Relaxed structures from a DFT study of Zr at the coincidence interface of Mo(110) with Ru(0001)

They can include metastable forms and reference structures, such as a clean host or a free molecule. Learned potentials proposed many of the starting structures, and made any amorphous part.

A periodic cell (Mo89Ru64Zr), relaxed in r2SCAN with the first 31 atoms held:
154
Lattice="-5.4571 -7.7175 0 11.8238 -2.5725 0 -0.0549 -0.0776 21.9907" pbc="T T T"
Ru -0.762 -8.306 18.39
Ru -5.352 -7.652 18.4
Ru 6.519 -7.525 18.443
Ru 1.784 -7.045 18.424
Ru 4.373 -6.079 18.427
Ru -0.421 -5.485 18.424
Ru 6.842 -4.699 18.4
Ru 9.372 -3.754 18.443
Ru 4.514 -3.25 18.439
Ru -0.374 -2.723 18.427
Ru 2.247 -1.646 18.439
Ru 4.053 -8.742 18.524
Ru -2.884 -6.584 18.488
Ru 9.046 -6.485 18.524
Ru 7.026 -2.016 18.488
Ru 2.083 -4.283 18.559
Mo -3.232 -7.916 20.695
Mo 2.267 -7.928 20.73
Mo 4.991 -7.882 20.741
Mo 7.729 -7.918 20.704
Mo -0.415 -7.815 20.73
Mo 1.317 -5.367 20.724
Mo 6.768 -5.431 20.709
Mo -1.415 -5.324 20.73
Mo 4.039 -5.251 20.724
Mo 9.545 -5.314 20.741
Mo 0.518 -2.761 20.724
Mo 5.887 -2.788 20.695
Mo 11.262 -2.821 20.709
Mo 3.181 -2.73 20.727
Mo 8.598 -2.744 20.704
Mo 1.386 -9.119 0.943
Mo 4.108 -9.123 0.949
Mo 6.836 -9.127 0.947
Mo -2.259 -6.542 0.943
Mo 5.026 -3.968 0.946
Mo 7.743 -3.979 0.947
Mo 1.385 -1.392 0.945
Mo 4.118 -1.387 0.947
Mo 5.929 -6.55 0.958
Mo 0.479 -6.536 0.974
Mo 3.2 -6.536 0.959
Mo 8.654 -6.548 0.954
Mo -0.429 -3.97 0.959
Mo 2.295 -3.962 0.965
Mo 10.473 -3.976 0.959
Mo -3.174 -7.83 3.178
Mo -0.443 -7.826 3.168
Mo 2.285 -7.831 3.171
Mo 5.012 -7.833 3.176
Mo 7.739 -7.833 3.175
Mo -1.357 -5.255 3.173
Mo 1.374 -5.254 3.177
Mo 4.105 -5.254 3.173
Mo 6.827 -5.262 3.166
Mo 9.559 -5.262 3.177
Mo 0.464 -2.68 3.178
Mo 3.195 -2.68 3.172
Mo 5.918 -2.684 3.172
Mo 8.647 -2.691 3.172
Mo 11.375 -2.69 3.162
Mo 1.362 -9.117 5.388
Mo 4.093 -9.118 5.391
Mo 6.823 -9.117 5.404
Mo -2.268 -6.546 5.391
Mo 0.455 -6.54 5.396
Mo 3.181 -6.538 5.395
Mo 5.904 -6.541 5.394
Mo 8.638 -6.544 5.394
Mo -0.449 -3.971 5.403
Mo 2.276 -3.965 5.399
Mo 5.002 -3.969 5.396
Mo 7.723 -3.972 5.392
Mo 10.457 -3.978 5.407
Mo 1.362 -1.396 5.399
Mo 4.096 -1.395 5.402
Mo 7.708 -7.853 7.593
Mo -3.19 -7.837 7.623
Mo -0.452 -7.828 7.596
Mo 2.269 -7.832 7.61
Mo 4.978 -7.836 7.595
Mo -1.377 -5.251 7.624
Mo 1.365 -5.251 7.614
Mo 6.803 -5.266 7.622
Mo 4.073 -5.245 7.623
Mo 9.547 -5.249 7.602
Mo 0.457 -2.683 7.634
Mo 3.178 -2.675 7.629
Mo 5.896 -2.681 7.62
Mo 8.619 -2.683 7.607
Mo 11.351 -2.693 7.622
Mo 6.805 -9.142 9.842
Mo -2.316 -6.616 9.839
Mo 0.416 -6.569 9.817
Mo 5.788 -6.65 9.821
Mo 3.143 -6.495 9.848
Mo 7.676 -3.911 9.832
Mo 10.36 -3.948 9.845
Mo 4.141 -1.306 9.84
Mo 1.378 -9.165 9.852
Mo 4.081 -9.083 9.852
Mo 2.271 -3.966 9.883
Mo 4.976 -3.972 9.875
Mo -0.339 -3.942 9.875
Mo 1.343 -1.425 9.877
Zr 8.639 -6.526 9.954
Ru 1.174 -5.601 12.031
Ru 8.64 -2.358 12.032
Ru 5.672 -8.869 12.145
Ru 0.839 -8.302 12.142
Ru -3.85 -7.857 12.101
Ru -1.285 -6.82 12.145
Ru 3.679 -4.602 12.119
Ru 6.191 -3.375 12.116
Ru 1.297 -2.915 12.144
Ru 3.426 -7.334 12.157
Ru 5.945 -6.02 12.158
Ru -3.702 -5.264 12.151
Ru 8.423 -4.951 12.211
Ru -1.207 -4.081 12.186
Ru 3.77 -1.931 12.155
Ru -0.784 -1.318 12.185
Ru -0.716 -8.269 14.226
Ru 1.823 -7.072 14.222
Ru 4.327 -6.001 14.246
Ru -0.432 -5.494 14.24
Ru 7.053 -2.066 14.244
Ru 4.079 -8.736 14.29
Ru -5.434 -7.695 14.253
Ru 6.565 -7.547 14.255
Ru -2.912 -6.602 14.264
Ru 9.061 -6.47 14.288
Ru 6.841 -4.795 14.274
Ru 2.063 -4.338 14.263
Ru 9.36 -3.709 14.266
Ru 4.557 -3.279 14.253
Ru -0.253 -2.774 14.271
Ru 2.228 -1.629 14.253
Ru 5.653 -8.842 16.345
Ru 0.881 -8.359 16.331
Ru -3.825 -7.888 16.305
Ru 8.147 -7.758 16.326
Ru 3.377 -7.284 16.347
Ru -1.346 -6.789 16.331
Ru 5.922 -6.091 16.341
Ru 1.158 -5.616 16.293
Ru 8.43 -5.014 16.346
Ru 3.634 -4.563 16.335
Ru 6.122 -3.336 16.307
Ru 1.321 -2.927 16.34
Ru 8.619 -2.295 16.326
Ru 3.818 -1.844 16.309
Ru -0.889 -1.274 16.342
Ru -1.169 -4.076 16.352

A periodic cell (Mo89Ru64Zr), relaxed in r2SCAN with the first 31 atoms held:
154
Lattice="-5.4571 -7.7175 0 11.8238 -2.5725 0 -0.0549 -0.0776 21.9907" pbc="T T T"
Ru -0.762 -8.306 18.39
Ru -5.352 -7.652 18.4
Ru 6.519 -7.525 18.443
Ru 1.784 -7.045 18.424
Ru 4.373 -6.079 18.427
Ru -0.421 -5.485 18.424
Ru 6.842 -4.699 18.4
Ru 9.372 -3.754 18.443
Ru 4.514 -3.25 18.439
Ru -0.374 -2.723 18.427
Ru 2.247 -1.646 18.439
Ru 4.053 -8.742 18.524
Ru -2.884 -6.584 18.488
Ru 9.046 -6.485 18.524
Ru 7.026 -2.016 18.488
Ru 2.083 -4.283 18.559
Mo -3.232 -7.916 20.695
Mo 2.267 -7.928 20.73
Mo 4.991 -7.882 20.741
Mo 7.729 -7.918 20.704
Mo -0.415 -7.815 20.73
Mo 1.317 -5.367 20.724
Mo 6.768 -5.431 20.709
Mo -1.415 -5.324 20.73
Mo 4.039 -5.251 20.724
Mo 9.545 -5.314 20.741
Mo 0.518 -2.761 20.724
Mo 5.887 -2.788 20.695
Mo 11.262 -2.821 20.709
Mo 3.181 -2.73 20.727
Mo 8.598 -2.744 20.704
Mo 1.392 -9.122 0.943
Mo 6.842 -9.131 0.948
Mo -2.253 -6.546 0.942
Mo 5.033 -3.973 0.947
Mo 7.747 -3.982 0.943
Mo 1.39 -1.395 0.947
Mo 4.125 -1.391 0.945
Mo 4.114 -9.128 0.951
Mo 5.935 -6.555 0.959
Mo 8.659 -6.553 0.953
Mo 0.484 -6.54 0.974
Mo 3.205 -6.54 0.958
Mo -0.421 -3.975 0.956
Mo 2.302 -3.966 0.964
Mo 10.479 -3.98 0.959
Mo -3.161 -7.84 3.175
Mo -0.433 -7.833 3.168
Mo 2.296 -7.839 3.171
Mo 5.019 -7.838 3.174
Mo 7.749 -7.843 3.174
Mo -1.349 -5.262 3.174
Mo 1.386 -5.261 3.177
Mo 4.115 -5.262 3.172
Mo 6.841 -5.271 3.169
Mo 9.57 -5.267 3.168
Mo 0.475 -2.687 3.177
Mo 3.208 -2.688 3.171
Mo 5.931 -2.692 3.172
Mo 8.66 -2.697 3.173
Mo 11.386 -2.696 3.169
Mo 1.38 -9.128 5.389
Mo 4.105 -9.125 5.392
Mo 6.834 -9.132 5.392
Mo -2.255 -6.561 5.393
Mo 0.47 -6.552 5.39
Mo 3.199 -6.55 5.4
Mo 5.918 -6.556 5.395
Mo 8.653 -6.561 5.402
Mo -0.436 -3.979 5.402
Mo 2.294 -3.976 5.399
Mo 5.021 -3.984 5.394
Mo 7.743 -3.986 5.396
Mo 10.474 -3.985 5.408
Mo 1.385 -1.41 5.394
Mo 4.113 -1.408 5.403
Mo -3.174 -7.843 7.627
Mo -0.429 -7.844 7.593
Mo 2.278 -7.836 7.607
Mo 5.01 -7.849 7.614
Mo 7.75 -7.832 7.588
Mo -1.345 -5.266 7.614
Mo 1.382 -5.259 7.617
Mo 4.097 -5.26 7.621
Mo 6.829 -5.278 7.618
Mo 9.557 -5.281 7.609
Mo 0.476 -2.703 7.629
Mo 3.213 -2.696 7.621
Mo 5.926 -2.701 7.628
Mo 8.637 -2.701 7.612
Mo 11.36 -2.728 7.595
Mo 4.025 -9.081 9.846
Mo 0.438 -6.585 9.817
Mo 5.89 -6.585 9.833
Mo -2.229 -6.547 9.839
Mo 7.719 -4.002 9.841
Mo 10.353 -4.04 9.832
Mo 4.163 -1.319 9.846
Mo 1.389 -9.188 9.853
Zr 6.822 -9.202 9.94
Mo 3.178 -6.506 9.859
Mo 8.682 -6.545 9.864
Mo -0.383 -3.963 9.864
Mo 2.287 -3.997 9.883
Mo 5.002 -4.013 9.87
Mo 1.423 -1.51 9.867
Ru 1.161 -5.594 12.031
Ru 8.624 -2.357 12.039
Ru 0.822 -8.301 12.141
Ru 8.113 -7.752 12.075
Ru 3.654 -4.593 12.129
Ru 6.165 -3.363 12.102
Ru 1.281 -2.901 12.138
Ru -0.78 -1.256 12.148
Ru 5.587 -8.813 12.217
Ru -3.798 -7.905 12.156
Ru 3.4 -7.336 12.171
Ru -1.288 -6.809 12.158
Ru 5.878 -6.023 12.204
Ru 8.393 -5.008 12.156
Ru -1.245 -4.065 12.157
Ru 3.758 -1.924 12.16
Ru -0.72 -8.264 14.236
Ru 1.801 -7.066 14.228
Ru -0.442 -5.472 14.228
Ru 9.349 -3.717 14.242
Ru -0.272 -2.758 14.248
Ru 7.041 -2.064 14.242
Ru 4.061 -8.739 14.305
Ru -5.433 -7.688 14.256
Ru 6.574 -7.536 14.264
Ru -2.927 -6.583 14.254
Ru 9.048 -6.465 14.291
Ru 4.301 -5.989 14.267
Ru 6.839 -4.788 14.259
Ru 2.051 -4.333 14.265
Ru 4.548 -3.275 14.254
Ru 2.222 -1.632 14.267
Ru 5.651 -8.838 16.347
Ru 0.875 -8.358 16.332
Ru -3.825 -7.881 16.309
Ru 8.148 -7.753 16.331
Ru -1.353 -6.781 16.328
Ru 5.917 -6.085 16.341
Ru 1.146 -5.61 16.293
Ru 8.428 -5.012 16.342
Ru 3.624 -4.557 16.341
Ru -1.174 -4.067 16.35
Ru 6.12 -3.337 16.304
Ru 1.306 -2.922 16.337
Ru 8.612 -2.304 16.324
Ru 3.814 -1.841 16.311
Ru -0.896 -1.268 16.334
Ru 3.367 -7.282 16.351

A slab (Mo89Ru64Zr), relaxed in r2SCAN with the first 31 atoms held:
154
Lattice="-5.4571 -7.7175 0 11.8238 -2.5725 0 0 0 32.57" pbc="T T F"
Ru -0.761 -8.306 12.695
Ru -5.352 -7.652 12.705
Ru 6.519 -7.525 12.748
Ru 1.785 -7.045 12.729
Ru 4.373 -6.079 12.733
Ru -0.421 -5.485 12.729
Ru 6.843 -4.699 12.705
Ru 9.372 -3.754 12.748
Ru 4.515 -3.25 12.744
Ru -0.373 -2.723 12.733
Ru 2.247 -1.647 12.744
Ru 4.053 -8.742 12.829
Ru -2.884 -6.584 12.793
Ru 9.047 -6.485 12.829
Ru 7.027 -2.016 12.793
Ru 2.083 -4.283 12.865
Mo -3.232 -7.916 15
Mo 2.268 -7.928 15.035
Mo 4.991 -7.882 15.046
Mo 7.729 -7.918 15.009
Mo -0.414 -7.815 15.035
Mo 1.317 -5.367 15.029
Mo 6.769 -5.432 15.014
Mo -1.415 -5.324 15.035
Mo 4.04 -5.251 15.029
Mo 9.545 -5.314 15.046
Mo 0.519 -2.761 15.029
Mo 5.887 -2.788 15
Mo 11.263 -2.821 15.014
Mo 3.182 -2.73 15.032
Mo 8.598 -2.745 15.009
Ru 5.663 -8.872 6.511
Ru 0.883 -8.382 6.51
Ru -3.888 -7.896 6.504
Ru 8.157 -7.74 6.502
Ru 3.387 -7.262 6.511
Ru -1.378 -6.783 6.51
Ru 5.892 -6.131 6.518
Ru 1.119 -5.647 6.507
Ru 8.392 -5.009 6.513
Ru 3.621 -4.539 6.502
Ru -1.158 -4.049 6.51
Ru 10.896 -3.881 6.518
Ru 6.125 -3.402 6.504
Ru 1.332 -2.921 6.501
Ru 8.626 -2.281 6.502
Ru 3.842 -1.798 6.501
Ru 4.069 -8.708 8.544
Ru -0.704 -8.227 8.518
Ru 6.581 -7.569 8.537
Ru 1.802 -7.082 8.524
Ru -2.963 -6.594 8.53
Ru 4.302 -5.974 8.53
Ru -0.46 -5.482 8.524
Ru 6.815 -4.826 8.52
Ru 2.04 -4.348 8.531
Ru -2.748 -3.888 8.544
Ru 9.312 -3.712 8.536
Ru 4.531 -3.246 8.52
Ru -0.248 -2.756 8.529
Ru 7.045 -2.095 8.53
Ru 2.247 -1.632 8.519
Ru -0.004 -0.004 8.519
Ru 5.651 -8.851 10.637
Ru 0.877 -8.367 10.634
Ru -3.839 -7.895 10.605
Ru 8.15 -7.749 10.629
Ru 3.374 -7.274 10.643
Ru -1.365 -6.781 10.634
Ru 5.911 -6.1 10.632
Ru 1.142 -5.616 10.608
Ru 8.412 -5.015 10.637
Ru 3.626 -4.55 10.639
Ru -1.166 -4.063 10.642
Ru 6.11 -3.354 10.604
Ru 1.318 -2.92 10.639
Ru 8.619 -2.291 10.629
Ru 3.819 -1.828 10.598
Ru -0.905 -1.281 10.632
Mo 6.793 -9.203 17.245
Mo -2.302 -6.619 17.244
Mo 8.609 -6.624 17.249
Mo 7.701 -4.057 17.246
Mo 4.981 -4.045 17.246
Mo 4.074 -1.464 17.245
Mo 6.797 -1.478 17.244
Mo 4.067 -9.2 17.251
Mo 0.435 -6.618 17.271
Mo 3.155 -6.613 17.259
Mo 5.888 -6.627 17.256
Mo 10.432 -4.053 17.254
Mo -0.472 -4.049 17.26
Mo 2.251 -4.042 17.261
Mo 1.342 -1.471 17.251
Mo -3.21 -7.91 19.479
Mo -0.482 -7.903 19.472
Mo 2.253 -7.911 19.47
Mo 4.978 -7.909 19.471
Mo 7.709 -7.914 19.475
Mo -1.393 -5.332 19.465
Mo 1.337 -5.333 19.484
Mo 4.069 -5.331 19.468
Mo 6.794 -5.339 19.465
Mo 9.53 -5.336 19.478
Mo 0.434 -2.758 19.477
Mo 3.161 -2.758 19.475
Mo 5.886 -2.762 19.471
Mo 8.614 -2.765 19.467
Mo 11.342 -2.766 19.47
Mo 1.337 -9.194 21.69
Mo 4.073 -9.197 21.703
Mo 6.793 -9.194 21.704
Mo -2.299 -6.625 21.713
Mo 0.427 -6.62 21.698
Mo 3.16 -6.621 21.697
Mo 5.885 -6.622 21.692
Mo 8.617 -6.622 21.698
Mo -0.479 -4.046 21.717
Mo 2.253 -4.047 21.704
Mo 4.977 -4.046 21.702
Mo 7.708 -4.048 21.694
Mo 10.436 -4.047 21.704
Mo 1.338 -1.474 21.704
Mo 4.067 -1.48 21.708
Mo -3.207 -7.896 23.948
Mo -0.473 -7.912 23.938
Mo 2.25 -7.907 23.932
Mo 4.972 -7.91 23.929
Mo 7.702 -7.903 23.934
Mo -1.389 -5.335 23.943
Mo 1.345 -5.337 23.937
Mo 4.073 -5.334 23.93
Mo 6.796 -5.334 23.933
Mo 9.518 -5.332 23.938
Mo 0.429 -2.773 23.949
Mo 5.894 -2.768 23.928
Mo 8.609 -2.756 23.927
Mo 11.369 -2.78 23.971
Mo 3.135 -2.744 23.968
Mo 1.356 -9.188 26.062
Mo 4.072 -9.198 26.073
Mo 6.77 -9.104 26.074
Mo -2.302 -6.611 26.062
Mo 0.432 -6.622 26.067
Mo 3.151 -6.628 26.055
Mo 5.896 -6.614 26.057
Mo 8.615 -6.618 26.067
Mo -0.476 -4.056 26.062
Mo 2.273 -4.138 26.075
Mo 7.69 -4.054 26.062
Mo 10.345 -4.054 26.065
Mo 4.975 -4.043 26.071
Mo 4.159 -1.468 26.064
Zr 1.341 -1.476 26.427

A slab (Mo90Ru64Zr), relaxed in r2SCAN with the first 31 atoms held:
155
Lattice="-5.4571 -7.7175 0 11.8238 -2.5725 0 0 0 32.57" pbc="T T F"
Ru -0.761 -8.306 12.695
Ru -5.352 -7.652 12.705
Ru 6.519 -7.525 12.748
Ru 1.785 -7.045 12.729
Ru 4.373 -6.079 12.733
Ru -0.421 -5.485 12.729
Ru 6.843 -4.699 12.705
Ru 9.372 -3.754 12.748
Ru 4.515 -3.25 12.744
Ru -0.373 -2.723 12.733
Ru 2.247 -1.647 12.744
Ru 4.053 -8.742 12.829
Ru -2.884 -6.584 12.793
Ru 9.047 -6.485 12.829
Ru 7.027 -2.016 12.793
Ru 2.083 -4.283 12.865
Mo -3.232 -7.916 15
Mo 2.268 -7.928 15.035
Mo 4.991 -7.882 15.046
Mo 7.729 -7.918 15.009
Mo -0.414 -7.815 15.035
Mo 1.317 -5.367 15.029
Mo 6.769 -5.432 15.014
Mo -1.415 -5.324 15.035
Mo 4.04 -5.251 15.029
Mo 9.545 -5.314 15.046
Mo 0.519 -2.761 15.029
Mo 5.887 -2.788 15
Mo 11.263 -2.821 15.014
Mo 3.182 -2.73 15.032
Mo 8.598 -2.745 15.009
Zr -0.229 -2.743 4.628
Ru 1.458 -2.942 6.447
Ru 5.655 -8.881 6.509
Ru 0.877 -8.363 6.503
Ru -3.883 -7.887 6.488
Ru 8.161 -7.74 6.498
Ru 3.382 -7.259 6.51
Ru -1.373 -6.781 6.505
Ru 5.913 -6.131 6.51
Ru 1.127 -5.662 6.493
Ru 8.38 -5.009 6.499
Ru 3.62 -4.518 6.495
Ru -1.227 -4.124 6.463
Ru 10.841 -3.789 6.469
Ru 6.126 -3.406 6.503
Ru 8.646 -2.282 6.499
Ru 3.838 -1.813 6.499
Ru 4.068 -8.705 8.545
Ru -0.696 -8.23 8.522
Ru 6.577 -7.563 8.539
Ru 1.806 -7.09 8.522
Ru -2.955 -6.589 8.532
Ru 4.312 -5.976 8.524
Ru -0.438 -5.487 8.537
Ru 6.805 -4.827 8.52
Ru 4.533 -3.248 8.522
Ru -0.248 -2.756 8.531
Ru 7.041 -2.09 8.526
Ru 2.238 -1.61 8.531
Ru 0.019 -0.004 8.53
Ru 9.06 -6.442 8.56
Ru 2.038 -4.366 8.551
Ru 9.293 -3.724 8.556
Ru 5.653 -8.85 10.633
Ru 0.881 -8.367 10.636
Ru -3.836 -7.892 10.618
Ru 8.15 -7.751 10.627
Ru 3.376 -7.271 10.642
Ru -1.365 -6.782 10.632
Ru 5.908 -6.099 10.634
Ru 1.147 -5.617 10.622
Ru 8.411 -5.018 10.65
Ru 3.631 -4.551 10.639
Ru -1.169 -4.061 10.635
Ru 6.112 -3.352 10.604
Ru 1.32 -2.917 10.632
Ru 8.617 -2.287 10.629
Ru 3.82 -1.826 10.595
Ru -0.905 -1.279 10.624
Mo 6.792 -9.203 17.246
Mo -2.303 -6.621 17.241
Mo 7.699 -4.056 17.246
Mo 4.982 -4.046 17.247
Mo 1.341 -1.469 17.248
Mo 4.075 -1.466 17.245
Mo 6.798 -1.479 17.243
Mo 4.066 -9.2 17.253
Mo 0.434 -6.616 17.275
Mo 3.156 -6.614 17.259
Mo 5.886 -6.626 17.256
Mo 8.61 -6.625 17.253
Mo 10.43 -4.052 17.256
Mo -0.472 -4.047 17.26
Mo 2.252 -4.042 17.262
Mo -3.208 -7.908 19.475
Mo -0.479 -7.905 19.468
Mo 2.252 -7.911 19.474
Mo 4.978 -7.907 19.474
Mo 7.706 -7.912 19.471
Mo -1.394 -5.333 19.473
Mo 1.339 -5.336 19.479
Mo 4.069 -5.332 19.471
Mo 6.794 -5.339 19.469
Mo 9.525 -5.334 19.475
Mo 0.432 -2.761 19.473
Mo 3.161 -2.759 19.472
Mo 5.887 -2.763 19.474
Mo 8.612 -2.765 19.47
Mo 11.34 -2.766 19.468
Mo 1.337 -9.195 21.7
Mo 4.069 -9.195 21.703
Mo 6.796 -9.193 21.703
Mo -2.298 -6.623 21.701
Mo 0.429 -6.621 21.702
Mo 3.158 -6.622 21.706
Mo 5.886 -6.621 21.701
Mo 8.614 -6.621 21.703
Mo 10.435 -4.05 21.701
Mo -0.48 -4.049 21.705
Mo 2.249 -4.049 21.703
Mo 4.979 -4.049 21.701
Mo 7.707 -4.049 21.703
Mo 1.338 -1.474 21.701
Mo 4.068 -1.477 21.706
Mo -3.209 -7.907 23.946
Mo -0.48 -7.909 23.946
Mo 2.249 -7.908 23.945
Mo 4.977 -7.909 23.946
Mo 7.706 -7.908 23.944
Mo -1.39 -5.335 23.945
Mo 1.34 -5.334 23.947
Mo 4.067 -5.335 23.946
Mo 6.797 -5.335 23.946
Mo 9.524 -5.336 23.946
Mo 0.43 -2.763 23.946
Mo 3.158 -2.763 23.943
Mo 5.887 -2.762 23.946
Mo 8.615 -2.763 23.944
Mo 11.344 -2.762 23.946
Mo 1.339 -9.194 26.068
Mo 4.069 -9.193 26.069
Mo 6.795 -9.194 26.068
Mo -2.299 -6.621 26.067
Mo 0.43 -6.621 26.069
Mo 3.158 -6.621 26.067
Mo 5.888 -6.622 26.069
Mo 8.616 -6.621 26.069
Mo 2.247 -4.051 26.07
Mo -0.48 -4.049 26.068
Mo 4.976 -4.049 26.068
Mo 7.706 -4.05 26.068
Mo 10.433 -4.048 26.068
Mo 1.34 -1.478 26.068
Mo 4.068 -1.476 26.068

A slab (Mo90Ru64Zr), relaxed in r2SCAN with the first 31 atoms held:
155
Lattice="-5.4571 -7.7175 0 11.8238 -2.5725 0 0 0 32.57" pbc="T T F"
Ru -0.761 -8.306 12.695
Ru -5.352 -7.652 12.705
Ru 6.519 -7.525 12.748
Ru 1.785 -7.045 12.729
Ru 4.373 -6.079 12.733
Ru -0.421 -5.485 12.729
Ru 6.843 -4.699 12.705
Ru 9.372 -3.754 12.748
Ru 4.515 -3.25 12.744
Ru -0.373 -2.723 12.733
Ru 2.247 -1.647 12.744
Ru 4.053 -8.742 12.829
Ru -2.884 -6.584 12.793
Ru 9.047 -6.485 12.829
Ru 7.027 -2.016 12.793
Ru 2.083 -4.283 12.865
Mo -3.232 -7.916 15
Mo 2.268 -7.928 15.035
Mo 4.991 -7.882 15.046
Mo 7.729 -7.918 15.009
Mo -0.414 -7.815 15.035
Mo 1.317 -5.367 15.029
Mo 6.769 -5.432 15.014
Mo -1.415 -5.324 15.035
Mo 4.04 -5.251 15.029
Mo 9.545 -5.314 15.046
Mo 0.519 -2.761 15.029
Mo 5.887 -2.788 15
Mo 11.263 -2.821 15.014
Mo 3.182 -2.73 15.032
Mo 8.598 -2.745 15.009
Zr 7.45 -6.359 4.601
Ru 5.654 -8.873 6.48
Ru 0.886 -8.403 6.505
Ru -3.883 -7.893 6.5
Ru 3.395 -7.256 6.509
Ru -1.384 -6.778 6.507
Ru 5.817 -6.122 6.476
Ru 1.109 -5.639 6.501
Ru -3.607 -5.243 6.451
Ru 8.422 -4.954 6.462
Ru 3.634 -4.549 6.502
Ru -1.148 -4.054 6.481
Ru 6.124 -3.396 6.478
Ru 1.317 -2.925 6.496
Ru 8.638 -2.286 6.502
Ru 3.853 -1.804 6.497
Ru -0.925 -1.307 6.513
Ru 4.075 -8.695 8.536
Ru -0.696 -8.233 8.515
Ru -5.45 -7.716 8.511
Ru 6.585 -7.573 8.542
Ru 1.792 -7.089 8.52
Ru -0.463 -5.483 8.515
Ru 6.817 -4.824 8.53
Ru 2.036 -4.347 8.527
Ru 4.534 -3.249 8.51
Ru -0.251 -2.757 8.521
Ru 7.05 -2.099 8.524
Ru 2.246 -1.639 8.513
Ru -2.95 -6.623 8.581
Ru 4.271 -5.969 8.582
Ru -2.742 -3.887 8.554
Ru 9.33 -3.697 8.578
Ru 5.652 -8.851 10.637
Ru 0.879 -8.372 10.632
Ru -3.843 -7.904 10.611
Ru 8.15 -7.748 10.625
Ru 3.369 -7.284 10.647
Ru -1.351 -6.78 10.638
Ru 5.912 -6.103 10.624
Ru 1.136 -5.615 10.604
Ru 8.411 -5.016 10.633
Ru 3.622 -4.539 10.646
Ru -1.164 -4.064 10.641
Ru 6.111 -3.355 10.603
Ru 1.317 -2.92 10.634
Ru 8.618 -2.282 10.629
Ru 3.819 -1.833 10.595
Ru -0.894 -1.28 10.633
Mo 6.792 -9.203 17.246
Mo -2.302 -6.62 17.243
Mo 7.699 -4.057 17.245
Mo 4.982 -4.046 17.247
Mo 1.342 -1.47 17.248
Mo 4.075 -1.465 17.246
Mo 6.798 -1.479 17.243
Mo 4.066 -9.2 17.252
Mo 0.434 -6.616 17.275
Mo 3.156 -6.614 17.258
Mo 5.886 -6.627 17.256
Mo 8.61 -6.625 17.254
Mo 10.431 -4.053 17.256
Mo -0.472 -4.048 17.259
Mo 2.252 -4.042 17.262
Mo -3.209 -7.908 19.474
Mo -0.478 -7.905 19.468
Mo 2.253 -7.911 19.473
Mo 4.977 -7.907 19.474
Mo 7.706 -7.911 19.471
Mo -1.394 -5.333 19.473
Mo 1.339 -5.336 19.479
Mo 4.069 -5.332 19.471
Mo 6.794 -5.34 19.468
Mo 9.525 -5.334 19.474
Mo 0.432 -2.761 19.472
Mo 3.162 -2.759 19.472
Mo 5.888 -2.763 19.474
Mo 8.612 -2.765 19.47
Mo 11.341 -2.766 19.468
Mo 1.337 -9.195 21.7
Mo 4.069 -9.195 21.702
Mo 6.796 -9.193 21.703
Mo -2.298 -6.624 21.7
Mo 0.43 -6.622 21.702
Mo 3.159 -6.622 21.705
Mo 5.886 -6.622 21.701
Mo 8.614 -6.621 21.703
Mo 10.435 -4.05 21.701
Mo -0.48 -4.049 21.705
Mo 2.249 -4.049 21.703
Mo 4.98 -4.049 21.701
Mo 7.707 -4.049 21.703
Mo 1.338 -1.474 21.701
Mo 4.068 -1.477 21.705
Mo -3.209 -7.907 23.945
Mo -0.48 -7.909 23.945
Mo 2.249 -7.908 23.945
Mo 4.977 -7.91 23.946
Mo 7.706 -7.908 23.943
Mo -1.389 -5.336 23.945
Mo 1.34 -5.334 23.946
Mo 4.068 -5.336 23.946
Mo 6.797 -5.335 23.946
Mo 9.524 -5.336 23.945
Mo 0.43 -2.763 23.946
Mo 3.158 -2.763 23.943
Mo 5.888 -2.762 23.946
Mo 8.615 -2.763 23.944
Mo 11.344 -2.762 23.946
Mo 1.34 -9.194 26.067
Mo 4.069 -9.193 26.069
Mo 6.796 -9.194 26.068
Mo -2.299 -6.621 26.067
Mo 0.43 -6.621 26.069
Mo 3.158 -6.621 26.067
Mo 5.888 -6.622 26.068
Mo 8.616 -6.621 26.069
Mo 2.247 -4.051 26.07
Mo 7.707 -4.05 26.068
Mo -0.48 -4.049 26.067
Mo 4.976 -4.049 26.067
Mo 10.433 -4.048 26.068
Mo 1.341 -1.478 26.067
Mo 4.068 -1.476 26.067
